Simulation summary

When tetragonal VWGe4 [P4/mmm, #123] is calculated with DFT-PBEsol, the bulk modulus is 169 GPa.

We ran BEEF-vdW on a (100) slab of tetragonal BaMg2Sn2 [P4/nmm, #129] (9.7 Å thick film) (remark: doubtful: it includes the strain energy of another functional's geometry) and found that its surface energy is 0.66 J/m².

We ran DFT-r2SCAN on Cd replacing Sc (Cd_Sc) in monoclinic Li2ScMnS4 [P2/m, #10] (1 out of 4) and found that its substitution energy is 4.79 eV.

We ran LAK on Al substituting for Sn in SnS2 [I-42d] (1 in 10) and found that its net spin moment of the cell is 1 μB and its largest spin moment on one atom is 0.100 μB.